Calculated properties

When MgAl2Te4 [I-42m] is calculated with r2SCAN+rVV10, the G is 16.8 GPa, the tensile modulus is 43.1 GPa, the Poisson coefficient is 0.29, the mass density is 4.37 g/cm³, the bulk modulus −V(∂P/∂V) is 33.0 GPa and the universal anisotropy index (5G_V/GR + KV/KR − 6) is 1.5.
We ran r2SCAN+rVV10 on Ca3AsCl3 [Pm-3m] and found that its G is 29.3 GPa, its tensile modulus is 71.7 GPa, its Poisson coefficient is 0.22, its mass density is 2.68 g/cm³, its bulk modulus −V(∂P/∂V) is 43.1 GPa and its universal anisotropy index (5G_V/GR + KV/KR − 6) is 0.69.